r2SCAN predicts that the point defect Au_Mg in wolframite-type magnesium tungstate (substituted fraction x = 1/4) has an a of 4.747 Å, a b-axis lattice constant of 5.812 Å, a cell parameter along the c axis of 4.956 Å, a ⟨d⟩ from the doped site to its 6 NNs of 2.236 Å and a change in cell volume per atom of 4.235 %.
r2SCAN gives Rh substituting for Sn in pyrite-type SnO2 (Pa-3) (1 in 16) an a of 5.088 Å, a ⟨d⟩ from the doped site to its 6 NNs of 2.018 Å and a change in cell volume per atom of -0.761 %.
r2SCAN gives the point defect N_O (site 1 of 3) in monoclinic lanthanum iridium oxide LaIrO5 (C2/c) (5% N substitution) an a of 9.241 Å, a b-axis lattice constant of 6.656 Å, a cell parameter along the c axis of 7.584 Å, a ⟨d⟩ from the doped site to its 2 NNs of 1.785 Å and a change in cell volume per atom of 0.111 %.
r2SCAN predicts that Rh substituting for Ga in TlSe-type InGaTe2 (I4/mcm) (1 in 8) has an a of 8.426 Å, a cell parameter along the c axis of 6.945 Å, a ⟨d⟩ from the doped site to its 4 NNs of 2.554 Å and a change in cell volume per atom of -0.452 %.